ScPtZn in P31m, trigonal, neutral interstitial C atom (Cᵢ), 27-atom supercell | HSE06 | DOS near E_F (about ±0.4 eV) 0.472 states/eV per atom